Calculated properties

## intermetallic URuGa5 (P4/mmm, no. 123)
r²SCAN results
maximum local magnetic moment: 2.23 μB
volume magnetization μ0M: 0.00 T
magnitude of the spin polarisation P at the Fermi energy: 0.0 %
energy advantage of parallel spin alignment over the best alternative arrangement: -156 meV per magnetic atom

## Co2CrAsO6 (R3, no. 146)
r²SCAN+U results
net magnetization: 0.3 Bohr magnetons per atom

## LuCmO3 (Cm)
HSE06 results
computed smallest valence-to-conduction band separation at the same k-point: 4.70 eV

## sodium chromium technetium oxide (NaCrTc2O6) (Cm, no. 8)
r²SCAN+U results
average volume per atom: 13 A^3/atom

## Na2Tl4(CO3)3 (Cm)
r²SCAN results
E_f: -1.4 eV per atom

## potassium manganese oxide (K2MnO3) (Cmcm, no. 63)
r²SCAN+U results
maximum local magnetic moment: 2.60 μB
volume magnetization μ0M: 0.00 T
energy advantage of parallel spin alignment over the best alternative arrangement: -90 meV per magnetic atom

## CoF2 (cobalt(II) fluoride) (P4_2/mnm, no. 136)
spin-polarised G0W0@HSE06 results
HSE06+G0W0 offset of the lowest empty d level above the conduction band minimum: 0.82 eV

## NaMnO4 (sodium permanganate) (I4_1/a, no. 88)
PBE results
computed energy band gap: 1.6 eV

## Ca3LaSbTe3 (Pmma, no. 51)
r²SCAN results
ρ_calc: 4.74 g/cm³
energy relative to the most stable decomposition products: 31 meV/atom
cohesive energy of the solid: 4.24 eV per atom

## iron vanadium oxide (Fe3VO6) (P-1, no. 2)
r²SCAN+U results
ρ_calc: 4.69 g/cm³

## CdI2-type ytterbium(II) iodide (P-3m1, no. 164)
PBE results
E_f: -1.5 eV per atom

## ScMnCo (Imma), transition: Curie
PBE force theorem, Monte Carlo results
TC (magnetic force theorem): 576 K

## iron rhodium rhenium oxide (FeRhReO6) (P-42_1m, no. 113)
r²SCAN+rVV10 results
ρ_calc: 7.77 g/cm³
cohesive energy of the solid: 5.52 eV per atom

## PuNi3-type YNi3
PBE results
compression modulus: 133 GPa

## gadolinium copper zinc phosphide (GdCuZn2P3) (P6_3/mmc, no. 194)
r²SCAN results
average volume per atom: 19 A^3/atom

## CsSbO2 (C2/c, no. 15)
r²SCAN+rVV10 results
average volume per atom: 23 A^3/atom

## sodium cadmium phosphide (NaCdP) (P6_3/mmc, no. 194)
r²SCAN results
computed smallest valence-to-conduction band separation at the same k-point: 0.77 eV

## protactinium indium germanide (Pa2InGe2) (P4/mbm, no. 127)
r²SCAN results
compression modulus: 91 GPa

## manganese vanadium oxide (MnVO3) (R-3, no. 148)
r²SCAN+rVV10 results
net magnetization: 0.0 Bohr magnetons per atom

## Mn2Rh4GaSb (P4/mmm)
r²SCAN results
E_f: -0.6 eV per atom

## NbTeBr2Cl (P2/c, no. 13)
HSE06 results
computed energy band gap: 1.6 eV

## LiBF4 (lithium tetrafluoroborate) (Cmcm, no. 63)
DD-r²SCANH results
DD-r2SCANH minimum direct gap minus fundamental gap: 0.01 eV

## K2S2O7 (C2/c)
r²SCAN results
ρ_calc: 2.58 g/cm³
energy relative to the most stable decomposition products: -61 meV/atom
cohesive energy of the solid: 4.31 eV per atom
measured: density 2.512 g/cm³ (298 K)

## La(OH)3·H2O (P1, no. 1)
r²SCAN+D4 results
net magnetization: 0.0 Bohr magnetons per atom